{"formula": "Si", "sg": "Fd-3m", "case": "ordered alloy with S on 1 of 16 Si sites, R3m Si15S cell, zero net charge, [111] tensile loading, transverse and shear stresses relaxed", "xc": "DFT (r2SCAN)", "remark": "the cell distorts with no load, and only one orientation of that was followed; a metastable form, as the cell has a lower one with no load", "d(Si–Si) (most elongated Si–Si bond, tensile strain ε = 12.5%) [angstrom]": 2.623, "d(Si–Si) (most elongated Si–Si bond, tensile strain ε = 15%) [angstrom]": 2.706, "d(Si–Si) (most elongated Si–Si bond, tensile strain ε = 16.5%) [angstrom]": 2.786, "d(Si–Si) (most elongated Si–Si bond, tensile strain ε = 17.5%) [angstrom]": 2.838, "d(Si–Si) (most elongated Si–Si bond, tensile strain ε = 18.8%) [angstrom]": 2.928, "d(Si–Si) (most elongated Si–Si bond, tensile strain ε = 20%) [angstrom]": 3.047}
{"formula": "CoSi2", "sg": "Fm-3m", "case": "fluorite-type structure, in shear on (110) along [1-10], other stresses relaxed", "xc": "DFT (r2SCAN)", "length of the most stretched Si–Si bond at 17.5% shear strain [angstrom]": 2.941}
{"formula": "hexagonal TaSi2", "sg": "P6_222", "case": "C40 structure, (11-20)[0001] shear, all other stress components relaxed", "xc": "DFT (r2SCAN)", "length of the most stretched Si–Si bond at 0% shear strain [angstrom]": 2.547, "length of the most stretched Si–Si bond at 1.4% shear strain [angstrom]": 2.557, "length of the most stretched Si–Si bond at 3.5% shear strain [angstrom]": 2.572, "length of the most stretched Si–Si bond at 7% shear strain [angstrom]": 2.597, "length of the most stretched Si–Si bond at 10.5% shear strain [angstrom]": 2.625, "length of the most stretched Si–Si bond at 14% shear strain [angstrom]": 2.655}